Simulation summary

tetragonal Fe₂Co₃Ni₃ in P-4m2, sheared by +3% between the [110] and [001] axes / DFT (PBEsol) / mean nearest-neighbour (NN) spacing 2.421 Å / minimum first-shell coordination distance d_min of Co 2.417 Å / first-shell Co bond distance (max.) 2.490 Å
BSb (boron antimonide), free-standing 2D crystal / DFT (PBE) / mean nearest-neighbour (NN) spacing 2.152 Å / height difference Δz between the highest and lowest atoms 0.000 Å / lattice parameter a 3.728 Å / average distance from the Sb site to its 3 nearest neighbors 2.152 Å
hexagonal Ru₂Co₃Ni₅ in P-6m2, at the lattice parameters of Ru₂Co₃Cu₅ / DFT (PBE) / mean nearest-neighbour (NN) spacing 2.541 Å / average distance from the Ni site to its 12 nearest neighbors 2.570 Å
Sr3PbO in Pm-3m, on the lattice of Ba3PbO / DFT (PBEsol) / mean nearest-neighbour (NN) spacing 2.938 Å / average distance from the Sr site to its 2 nearest neighbors 2.714 Å
trigonal InAl₃P₂As₂ in P3m1, at the lattice parameters of GaAl₃P₂As₂ / DFT (PBEsol) / mean nearest-neighbour (NN) spacing 2.390 Å / average distance from the In site to its 4 nearest neighbors 2.506 Å
WSeTe, free-standing 2D crystal / DFT (PBE) / mean nearest-neighbour (NN) spacing 2.619 Å / height difference Δz between the highest and lowest atoms 3.496 Å / lattice parameter a 3.437 Å / average distance from the W site to its 6 nearest neighbors 2.646 Å
orthorhombic Pb₅Hf₄ZrO₁₅ in Cmm2, (001) biaxial strain, ε_∥ = +2%, ε_⊥ = 0 / DFT (PBE) / mean nearest-neighbour (NN) spacing 2.159 Å / minimum first-shell coordination distance d_min of Zr 1.978 Å / first-shell Zr bond distance (max.) 2.269 Å
trigonal CdZnO₂ in P3m1, uniaxial strain ∥ [0001]: +1.5%, transverse dimensions constant / DFT (PBEsol) / mean nearest-neighbour (NN) spacing 2.059 Å / minimum first-shell coordination distance d_min of Zn 1.952 Å / first-shell Zn bond distance (max.) 2.043 Å
tetragonal perovskite SRO in I4/mcm, (001) biaxial strain, ε_∥ = +1.5%, ε_⊥ = 0 / DFT (PBEsol) / mean nearest-neighbour (NN) spacing 2.103 Å / minimum first-shell coordination distance d_min of Sr 2.562 Å / first-shell Sr bond distance (max.) 3.041 Å
Ti₂SSe₃, free-standing 2D crystal, uniaxial strain of +1.5% in the sheet plane, transverse to the shortest primitive vector, no Poisson relaxation / DFT (LDA) / mean nearest-neighbour (NN) spacing 2.446 Å / height difference Δz between the highest and lowest atoms 3.109 Å / minimum first-shell coordination distance d_min of Se 2.508 Å / first-shell Se bond distance (max.) 2.535 Å
clinoenstatite-type magnesium metagermanate / DFT (PBEsol) (remark: doubtful) / mean nearest-neighbour (NN) spacing 1.805 Å / minimum first-shell coordination distance d_min of Ge 1.714 Å
monoclinic GaAl₅P₆ in Cm, uniaxial strain ∥ [010]: -2.4%, transverse dimensions constant / DFT (PBEsol) / mean nearest-neighbour (NN) spacing 2.341 Å / minimum first-shell coordination distance d_min of Al 2.341 Å / first-shell Al bond distance (max.) 2.359 Å
trigonal VSnS₂Se₂ in P-3m1, at the lattice parameters of VPtS₂Se₂ / PBE+D3(BJ) / mean nearest-neighbour (NN) spacing 2.514 Å / average distance from the Sn site to its 6 nearest neighbors 2.633 Å
monoclinic Co₂Ni₂GeSi₃ in Pm, at the lattice parameters of Pt₂Ni₂GeSi₃ / DFT (PBE) / mean nearest-neighbour (NN) spacing 2.371 Å / average distance from the Co site to its 10 nearest neighbors 2.606 Å
rhombohedral WHfS₄ in R3m, at the lattice parameters of WMoS₄ / PBE+D3(BJ) / mean nearest-neighbour (NN) spacing 2.435 Å / average distance from the Hf site to its 6 nearest neighbors 2.468 Å
orthorhombic Te₆O₁₁Br₂ in Cmcm, sheared by +4.5% between the [001] and [010] axes / DFT (r2SCAN) / mean nearest-neighbour (NN) spacing 2.028 Å / minimum first-shell coordination distance d_min of O 1.898 Å / first-shell O bond distance (max.) 2.059 Å